Relaxed structures from a DFT study of In on Ga's site at the threading edge (a-type) dislocation in GaN (P63mc)

They can include metastable forms and reference structures, such as a clean host or a free molecule. Learned potentials proposed many of the starting structures, and made any amorphous part.

The defect in the dipole's cell (Ga339InN340), relaxed in r2SCAN:
680
Lattice="27.1075 0 -0.0001 1.6682 27.6389 -0.0003 0 0 10.3674" pbc="T T T"
Ga 19.413 0.208 0.001
Ga 22.765 0.179 0
Ga 26.162 0.319 0.002
Ga 16.002 0.394 0.002
Ga 2.472 0.513 0.002
Ga 12.617 0.572 0
Ga 5.876 0.686 0.001
Ga 9.238 0.714 0
Ga 0.683 3.061 -0.001
Ga 4.101 3.262 0
Ga 7.564 3.465 -0.001
Ga 27.415 8.489 -0.001
Ga 3.351 8.692 0
Ga 19.658 11.21 -0.001
Ga 19.815 16.903 0
Ga 4.588 17.324 -0.001
Ga 13.805 17.273 0
Ga 7.663 17.409 -0.001
Ga 10.748 17.389 0
Ga 18.468 19.818 0.007
Ga 27.028 19.837 0
In 21.508 19.899 0.011
Ga 2.962 20.035 0.001
Ga 15.432 20.005 0.004
Ga 6.073 20.146 0.001
Ga 12.339 20.126 0.001
Ga 9.21 20.176 0
Ga 24.767 22.393 0.011
Ga 17.275 22.68 0.006
Ga 4.327 22.824 -0.001
Ga 14.057 22.826 0
Ga 7.588 22.907 -0.001
Ga 10.827 22.906 -0.001
Ga 22.743 25.045 0.012
Ga 26.206 25.2 0.006
Ga 19.227 25.31 0.013
Ga 2.523 25.413 0.002
Ga 15.863 25.454 0
Ga 5.894 25.573 0
Ga 9.218 25.638 0
Ga 12.527 25.594 -0.001
Ga 20.313 22.679 0.093
N 21.164 8.391 1.947
N 24.299 8.395 1.947
N 18.041 8.477 1.947
N 27.416 8.498 1.946
N 14.96 8.637 1.944
N 3.353 8.71 1.94
N 11.953 8.852 1.93
N 6.191 9.119 1.899
N 9.138 9.223 1.884
N 19.664 11.225 1.94
N 22.723 11.161 1.938
N 25.783 11.224 1.937
N 1.683 11.43 1.937
N 16.645 11.401 1.942
N 13.651 11.597 1.936
N 4.614 11.751 1.925
N 7.649 11.928 1.918
N 10.714 11.86 1.92
N 24.247 13.94 1.926
N 21.214 13.956 1.929
N 27.237 14.146 1.932
N 18.235 14.171 1.939
N 3.088 14.439 1.933
N 15.241 14.359 1.939
N 6.119 14.624 1.932
N 12.257 14.561 1.934
N 9.202 14.661 1.932
N 22.745 16.63 1.902
N 25.709 16.835 1.918
N 19.824 16.945 1.941
N 16.824 17.121 1.94
N 1.548 17.151 1.935
N 4.578 17.339 1.938
N 13.814 17.293 1.941
N 7.661 17.419 1.94
N 10.753 17.402 1.94
N 24.171 19.466 1.876
N 18.497 19.859 1.939
N 27.032 19.854 1.933
N 2.965 20.043 1.941
N 15.444 20.018 1.946
N 6.075 20.149 1.945
N 12.344 20.132 1.946
N 9.212 20.179 1.946
N 20.47 22.531 1.906
N 22.759 0.147 1.97
N 19.412 0.177 1.969
N 26.157 0.281 1.966
N 16.006 0.358 1.965
N 2.468 0.477 1.965
N 12.619 0.541 1.965
N 5.873 0.663 1.969
N 9.236 0.694 1.97
N 21.108 2.881 1.962
N 24.421 2.902 1.963
N 0.681 3.029 1.964
N 17.791 2.951 1.962
N 14.424 3.115 1.962
N 4.099 3.227 1.968
N 11.018 3.31 1.967
N 7.562 3.454 1.98
N 19.505 5.645 1.956
N 22.756 5.614 1.956
N 16.239 5.75 1.958
N 26.026 5.666 1.958
N 2.24 5.81 1.963
N 12.922 5.926 1.96
N 5.653 6.079 1.975
N 9.506 6.204 1.969
N 24.765 22.371 1.967
N 28.145 22.643 1.954
N 17.289 22.663 1.955
N 4.33 22.809 1.954
N 14.056 22.816 1.954
N 7.588 22.895 1.954
N 10.826 22.897 1.954
N 22.729 25.002 1.983
N 26.199 25.159 1.972
N 19.245 25.257 1.971
N 2.522 25.38 1.963
N 15.865 25.426 1.961
N 5.893 25.549 1.962
N 9.217 25.619 1.962
N 12.528 25.574 1.961
N 21.524 19.793 2.131
Ga 19.438 2.033 2.591
Ga 22.764 2.005 2.592
Ga 26.128 2.124 2.593
Ga 16.069 2.195 2.592
Ga 2.427 2.313 2.596
Ga 12.68 2.384 2.594
Ga 5.862 2.516 2.599
Ga 9.267 2.554 2.597
Ga 21.123 4.726 2.591
Ga 24.4 4.746 2.591
Ga 17.848 4.797 2.59
Ga 0.61 4.864 2.593
Ga 14.534 4.951 2.589
Ga 3.996 5.059 2.599
Ga 11.144 5.151 2.593
Ga 7.531 5.311 2.636
Ga 19.577 7.487 2.592
Ga 22.734 7.456 2.592
Ga 25.892 7.504 2.593
Ga 1.913 7.635 2.595
Ga 16.443 7.59 2.591
Ga 13.358 7.747 2.591
Ga 4.952 7.847 2.598
Ga 10.371 7.952 2.589
Ga 21.177 10.226 2.591
Ga 24.272 10.229 2.591
Ga 18.104 10.316 2.592
Ga 27.347 10.333 2.592
Ga 3.255 10.55 2.59
Ga 15.08 10.483 2.59
Ga 12.088 10.687 2.586
Ga 6.176 10.92 2.59
Ga 9.169 11 2.585
Ga 22.728 12.984 2.588
Ga 25.795 13.048 2.588
Ga 19.67 13.054 2.59
Ga 16.678 13.247 2.588
Ga 1.692 13.266 2.587
Ga 13.685 13.438 2.587
Ga 4.651 13.567 2.59
Ga 7.669 13.725 2.589
Ga 10.706 13.665 2.589
Ga 24.277 15.746 2.578
Ga 21.206 15.767 2.583
Ga 18.264 16.018 2.581
Ga 27.267 15.973 2.584
Ga 15.267 16.2 2.589
Ga 3.114 16.268 2.589
Ga 6.138 16.441 2.591
Ga 12.256 16.385 2.59
Ga 9.203 16.477 2.591
Ga 22.742 18.398 2.559
Ga 25.698 18.644 2.581
Ga 19.952 18.805 2.602
Ga 1.503 18.985 2.59
Ga 16.922 18.959 2.588
Ga 13.863 19.125 2.59
Ga 4.547 19.167 2.591
Ga 7.651 19.245 2.591
Ga 10.767 19.229 2.59
Ga 26.578 21.639 2.583
Ga 18.889 21.667 2.567
Ga 15.631 21.846 2.584
Ga 2.737 21.86 2.585
Ga 5.983 21.977 2.588
Ga 9.208 22.009 2.589
Ga 12.42 21.963 2.588
Ga 20.921 24.245 2.585
Ga 24.519 24.209 2.597
Ga 17.504 24.49 2.581
Ga 27.976 24.464 2.59
Ga 4.248 24.638 2.59
Ga 14.159 24.65 2.587
Ga 7.57 24.73 2.59
Ga 10.861 24.733 2.59
Ga 22.745 26.891 2.592
Ga 26.154 27.009 2.592
Ga 19.333 27.082 2.592
Ga 2.469 27.212 2.593
Ga 15.938 27.261 2.591
Ga 5.873 27.389 2.593
Ga 12.565 27.419 2.591
Ga 9.228 27.465 2.592
Ga 7.696 8.424 2.718
Ga 23.414 21.057 2.66
N 21.124 4.738 4.549
N 17.851 4.809 4.549
N 24.399 4.763 4.549
N 14.544 4.966 4.549
N 19.58 7.484 4.539
N 22.733 7.455 4.539
N 25.888 7.504 4.538
N 1.901 7.629 4.534
N 16.454 7.581 4.536
N 13.384 7.729 4.529
N 4.929 7.826 4.527
N 10.414 7.922 4.516
N 7.71 8.134 4.517
N 21.176 10.214 4.533
N 24.276 10.218 4.532
N 18.098 10.297 4.533
N 27.358 10.318 4.531
N 3.269 10.53 4.529
N 15.074 10.458 4.532
N 12.084 10.666 4.524
N 6.197 10.872 4.51
N 9.161 10.962 4.501
N 19.656 13.028 4.527
N 22.73 12.966 4.525
N 25.812 13.029 4.524
N 1.713 13.246 4.527
N 16.659 13.214 4.53
N 13.67 13.414 4.53
N 4.672 13.541 4.522
N 10.694 13.643 4.52
N 7.674 13.703 4.517
N 21.196 15.73 4.512
N 24.293 15.719 4.505
N 18.228 15.964 4.522
N 27.281 15.957 4.521
N 3.13 16.247 4.528
N 15.251 16.177 4.533
N 6.146 16.425 4.528
N 12.244 16.367 4.53
N 9.2 16.463 4.528
N 22.762 18.354 4.484
N 25.687 18.638 4.504
N 19.861 18.689 4.534
N 16.907 18.939 4.533
N 1.499 18.968 4.531
N 13.857 19.113 4.537
N 4.547 19.156 4.535
N 7.65 19.239 4.536
N 10.764 19.221 4.537
N 18.88 21.653 4.534
N 26.585 21.658 4.549
N 15.641 21.844 4.546
N 2.739 21.868 4.546
N 5.983 21.984 4.546
N 9.209 22.015 4.545
N 12.425 21.966 4.546
N 22.766 2.028 4.557
N 19.436 2.052 4.556
N 16.073 2.218 4.554
N 26.132 2.157 4.555
N 2.43 2.349 4.558
N 12.682 2.41 4.558
N 5.865 2.541 4.567
N 9.267 2.574 4.567
N 0.607 4.889 4.551
N 3.995 5.088 4.561
N 11.152 5.173 4.557
N 7.547 5.324 4.591
N 23.412 21.195 4.553
N 20.938 24.282 4.553
N 24.531 24.26 4.57
N 17.509 24.509 4.552
N 27.978 24.497 4.557
N 4.248 24.663 4.553
N 7.572 24.748 4.552
N 10.863 24.748 4.552
N 14.163 24.666 4.552
N 22.747 26.912 4.567
N 26.161 27.049 4.559
N 19.339 27.105 4.558
N 2.473 27.25 4.556
N 15.941 27.287 4.555
N 5.877 27.418 4.558
N 12.566 27.441 4.557
N 9.23 27.487 4.558
Ga 24.122 19.503 5.149
Ga 19.413 0.203 5.185
Ga 22.765 0.177 5.184
Ga 26.164 0.32 5.185
Ga 16.007 0.385 5.186
Ga 2.472 0.514 5.185
Ga 12.618 0.57 5.184
Ga 5.876 0.686 5.184
Ga 9.239 0.714 5.184
Ga 21.108 2.9 5.182
Ga 24.424 2.927 5.182
Ga 17.791 2.974 5.181
Ga 0.683 3.062 5.183
Ga 14.426 3.14 5.18
Ga 4.101 3.262 5.183
Ga 11.019 3.344 5.179
Ga 7.565 3.465 5.183
Ga 22.755 5.625 5.18
Ga 19.507 5.653 5.179
Ga 26.023 5.68 5.179
Ga 2.235 5.826 5.177
Ga 16.244 5.758 5.176
Ga 12.929 5.935 5.169
Ga 5.656 6.1 5.172
Ga 9.495 6.244 5.164
Ga 21.163 8.386 5.182
Ga 24.298 8.391 5.182
Ga 18.043 8.466 5.181
Ga 27.415 8.489 5.183
Ga 14.967 8.618 5.179
Ga 3.35 8.693 5.183
Ga 11.967 8.828 5.176
Ga 6.232 9.063 5.167
Ga 9.123 9.17 5.156
Ga 22.725 11.148 5.182
Ga 19.657 11.207 5.183
Ga 25.792 11.211 5.182
Ga 1.696 11.412 5.18
Ga 16.635 11.374 5.18
Ga 13.646 11.573 5.178
Ga 4.64 11.723 5.177
Ga 10.701 11.832 5.174
Ga 7.656 11.903 5.175
Ga 21.207 13.93 5.182
Ga 24.258 13.922 5.18
Ga 18.214 14.129 5.18
Ga 27.253 14.131 5.178
Ga 15.228 14.332 5.18
Ga 3.11 14.416 5.179
Ga 12.243 14.539 5.18
Ga 6.131 14.606 5.18
Ga 9.199 14.645 5.18
Ga 22.752 16.596 5.175
Ga 19.786 16.845 5.185
Ga 25.71 16.827 5.172
Ga 1.559 17.129 5.179
Ga 16.814 17.093 5.183
Ga 4.586 17.324 5.183
Ga 13.804 17.274 5.184
Ga 7.662 17.409 5.183
Ga 10.748 17.389 5.183
Ga 18.489 19.828 5.196
Ga 27.01 19.839 5.177
Ga 2.955 20.034 5.184
Ga 15.443 20.003 5.185
Ga 6.071 20.146 5.184
Ga 12.343 20.126 5.184
Ga 9.211 20.176 5.184
Ga 24.787 22.397 5.162
Ga 17.297 22.675 5.186
Ga 28.149 22.66 5.176
Ga 4.33 22.824 5.182
Ga 14.064 22.824 5.183
Ga 7.589 22.906 5.183
Ga 10.829 22.905 5.183
Ga 22.75 25.035 5.195
Ga 26.21 25.204 5.187
Ga 19.241 25.281 5.192
Ga 2.525 25.414 5.185
Ga 15.868 25.449 5.184
Ga 5.895 25.573 5.184
Ga 9.219 25.638 5.184
Ga 12.529 25.593 5.183
Ga 21.432 19.385 5.308
Ga 20.403 22.59 5.298
N 26.159 0.284 7.15
N 16.007 0.357 7.148
N 2.469 0.478 7.149
N 12.619 0.541 7.148
N 21.107 2.881 7.145
N 24.421 2.902 7.146
N 0.682 3.03 7.147
N 17.791 2.95 7.146
N 14.424 3.114 7.145
N 19.505 5.644 7.14
N 22.756 5.614 7.14
N 16.239 5.749 7.141
N 26.026 5.665 7.142
N 2.241 5.81 7.147
N 12.922 5.925 7.143
N 21.164 8.389 7.131
N 24.299 8.394 7.13
N 18.041 8.475 7.131
N 27.416 8.497 7.129
N 14.959 8.635 7.128
N 3.353 8.711 7.124
N 11.953 8.851 7.114
N 6.191 9.119 7.082
N 9.138 9.223 7.067
N 19.663 11.221 7.123
N 22.724 11.158 7.122
N 25.783 11.223 7.121
N 1.682 11.43 7.121
N 16.642 11.395 7.125
N 13.65 11.595 7.12
N 4.614 11.751 7.109
N 7.649 11.928 7.102
N 10.713 11.859 7.103
N 21.212 13.948 7.113
N 24.248 13.937 7.109
N 27.236 14.147 7.115
N 18.226 14.156 7.123
N 3.088 14.44 7.117
N 15.239 14.356 7.123
N 6.119 14.624 7.115
N 12.256 14.561 7.118
N 9.201 14.66 7.115
N 22.746 16.614 7.084
N 25.705 16.834 7.101
N 19.798 16.891 7.117
N 16.819 17.116 7.125
N 1.546 17.151 7.119
N 4.578 17.339 7.122
N 13.81 17.293 7.124
N 7.66 17.419 7.123
N 10.751 17.402 7.124
N 24.163 19.472 7.063
N 21.446 19.624 7.148
N 18.47 19.857 7.121
N 27.033 19.857 7.114
N 2.966 20.044 7.124
N 15.434 20.018 7.126
N 6.075 20.149 7.128
N 12.34 20.133 7.129
N 9.211 20.179 7.129
N 24.826 22.402 7.14
N 20.512 22.497 7.13
N 28.162 22.65 7.137
N 17.293 22.663 7.137
N 4.335 22.811 7.137
N 14.057 22.816 7.137
N 7.59 22.896 7.138
N 10.827 22.897 7.138
N 2.525 25.383 7.146
N 15.866 25.425 7.145
N 5.894 25.549 7.145
N 9.217 25.62 7.146
N 12.528 25.574 7.145
N 22.76 0.148 7.153
N 19.413 0.175 7.153
N 5.874 0.663 7.153
N 9.236 0.694 7.153
N 4.1 3.228 7.152
N 11.018 3.309 7.15
N 7.562 3.454 7.164
N 5.653 6.079 7.158
N 9.506 6.204 7.153
N 22.737 25.001 7.167
N 26.207 25.168 7.156
N 19.246 25.251 7.15
Ga 18.891 21.662 7.739
Ga 19.438 2.032 7.775
Ga 22.764 2.005 7.775
Ga 26.129 2.126 7.777
Ga 16.069 2.194 7.775
Ga 2.428 2.314 7.78
Ga 12.68 2.383 7.777
Ga 5.862 2.517 7.783
Ga 9.267 2.554 7.781
Ga 21.123 4.726 7.774
Ga 24.4 4.746 7.775
Ga 17.848 4.796 7.773
Ga 0.61 4.865 7.777
Ga 14.534 4.95 7.773
Ga 3.996 5.059 7.783
Ga 11.144 5.15 7.777
Ga 7.531 5.311 7.82
Ga 19.577 7.486 7.776
Ga 22.734 7.455 7.776
Ga 25.892 7.504 7.777
Ga 1.913 7.635 7.779
Ga 16.443 7.589 7.775
Ga 13.357 7.745 7.774
Ga 4.952 7.847 7.782
Ga 10.371 7.952 7.773
Ga 21.177 10.224 7.775
Ga 24.272 10.227 7.775
Ga 18.103 10.314 7.776
Ga 27.348 10.333 7.776
Ga 3.254 10.55 7.774
Ga 15.077 10.48 7.774
Ga 12.087 10.686 7.769
Ga 6.176 10.92 7.774
Ga 9.169 11 7.769
Ga 19.667 13.049 7.774
Ga 22.728 12.981 7.772
Ga 25.795 13.046 7.772
Ga 16.672 13.239 7.774
Ga 1.692 13.266 7.771
Ga 13.683 13.436 7.771
Ga 4.651 13.567 7.773
Ga 7.668 13.724 7.773
Ga 10.705 13.665 7.773
Ga 24.276 15.741 7.77
Ga 21.205 15.758 7.773
Ga 18.246 15.995 7.779
Ga 27.265 15.973 7.766
Ga 15.261 16.198 7.772
Ga 3.114 16.268 7.773
Ga 6.138 16.441 7.774
Ga 12.253 16.384 7.774
Ga 9.202 16.477 7.774
Ga 22.749 18.387 7.753
Ga 25.701 18.643 7.752
Ga 19.888 18.742 7.769
Ga 1.504 18.986 7.772
Ga 16.903 18.958 7.772
Ga 13.856 19.125 7.773
Ga 4.548 19.166 7.774
Ga 7.65 19.245 7.774
Ga 10.764 19.229 7.774
Ga 23.554 21.101 7.802
Ga 26.613 21.646 7.769
Ga 15.633 21.845 7.763
Ga 2.746 21.861 7.769
Ga 5.986 21.977 7.771
Ga 9.208 22.01 7.772
Ga 12.42 21.963 7.771
Ga 20.918 24.241 7.757
Ga 24.531 24.226 7.781
Ga 17.505 24.488 7.763
Ga 27.981 24.469 7.774
Ga 4.249 24.64 7.773
Ga 14.159 24.65 7.77
Ga 7.571 24.731 7.774
Ga 10.861 24.733 7.773
Ga 22.746 26.89 7.774
Ga 26.157 27.015 7.776
Ga 19.333 27.078 7.77
Ga 2.471 27.215 7.777
Ga 15.939 27.261 7.773
Ga 5.873 27.389 7.776
Ga 12.566 27.419 7.774
Ga 9.228 27.465 7.776
Ga 7.695 8.423 7.902
N 22.788 18.352 9.647
N 22.766 2.028 9.74
N 19.437 2.055 9.74
N 16.07 2.223 9.737
N 26.132 2.156 9.739
N 2.43 2.349 9.742
N 12.681 2.411 9.741
N 21.124 4.739 9.733
N 17.851 4.811 9.732
N 24.4 4.763 9.733
N 0.607 4.888 9.735
N 14.543 4.968 9.732
N 3.995 5.088 9.744
N 11.151 5.174 9.741
N 19.58 7.484 9.723
N 22.733 7.456 9.723
N 25.888 7.504 9.722
N 1.901 7.628 9.718
N 16.454 7.582 9.72
N 13.384 7.731 9.713
N 4.929 7.825 9.711
N 10.415 7.923 9.7
N 7.71 8.133 9.701
N 21.176 10.215 9.717
N 24.276 10.218 9.716
N 18.099 10.299 9.717
N 27.358 10.317 9.715
N 3.27 10.529 9.713
N 15.076 10.46 9.716
N 12.085 10.667 9.708
N 6.197 10.872 9.694
N 9.161 10.962 9.684
N 19.658 13.031 9.711
N 22.729 12.967 9.709
N 25.812 13.028 9.708
N 1.716 13.243 9.71
N 16.664 13.219 9.716
N 13.672 13.414 9.713
N 4.673 13.54 9.706
N 10.695 13.643 9.704
N 7.675 13.703 9.701
N 21.196 15.739 9.7
N 24.291 15.718 9.696
N 27.289 15.949 9.703
N 18.247 15.981 9.72
N 3.133 16.246 9.711
N 15.252 16.176 9.716
N 6.147 16.425 9.712
N 12.245 16.367 9.714
N 9.201 16.463 9.712
N 25.734 18.619 9.675
N 19.849 18.72 9.69
N 16.887 18.938 9.718
N 1.512 18.969 9.713
N 13.85 19.112 9.721
N 4.551 19.156 9.718
N 7.65 19.239 9.72
N 10.761 19.221 9.721
N 23.395 21.153 9.704
N 18.854 21.654 9.71
N 26.564 21.652 9.737
N 15.631 21.845 9.727
N 2.733 21.868 9.732
N 5.981 21.984 9.73
N 9.208 22.015 9.729
N 12.421 21.966 9.729
N 20.924 24.325 9.724
N 17.506 24.513 9.737
N 27.974 24.494 9.74
N 4.247 24.663 9.737
N 7.571 24.748 9.736
N 10.862 24.749 9.735
N 14.161 24.667 9.736
N 22.747 26.916 9.75
N 26.158 27.046 9.744
N 19.333 27.121 9.737
N 2.472 27.249 9.74
N 15.939 27.291 9.739
N 5.876 27.417 9.742
N 12.565 27.442 9.741
N 9.229 27.487 9.742
N 5.865 2.541 9.751
N 9.267 2.574 9.751
N 7.547 5.324 9.775
N 24.519 24.248 9.756
Ga 9.495 6.244 10.348
Ga 9.123 9.17 10.34
Ga 24.176 19.43 10.336
Ga 21.108 2.902 10.366
Ga 24.424 2.928 10.366
Ga 17.79 2.976 10.365
Ga 14.424 3.143 10.364
Ga 11.018 3.344 10.363
Ga 22.755 5.625 10.364
Ga 19.507 5.654 10.363
Ga 26.023 5.68 10.363
Ga 2.235 5.825 10.36
Ga 16.244 5.759 10.359
Ga 12.929 5.936 10.352
Ga 5.656 6.099 10.356
Ga 21.163 8.387 10.365
Ga 24.298 8.391 10.366
Ga 18.043 8.467 10.365
Ga 14.967 8.62 10.363
Ga 11.967 8.829 10.36
Ga 6.232 9.062 10.351
Ga 22.724 11.15 10.366
Ga 25.792 11.21 10.366
Ga 1.697 11.41 10.364
Ga 16.638 11.378 10.364
Ga 13.646 11.573 10.362
Ga 4.64 11.722 10.36
Ga 10.701 11.832 10.358
Ga 7.657 11.903 10.358
Ga 21.208 13.939 10.365
Ga 24.257 13.923 10.364
Ga 18.222 14.142 10.365
Ga 27.256 14.125 10.362
Ga 15.229 14.333 10.364
Ga 3.11 14.416 10.363
Ga 12.244 14.539 10.364
Ga 6.132 14.606 10.364
Ga 9.199 14.645 10.363
Ga 22.745 16.625 10.352
Ga 25.718 16.81 10.357
Ga 1.562 17.129 10.362
Ga 16.816 17.092 10.366
Ga 28.14 22.659 10.365
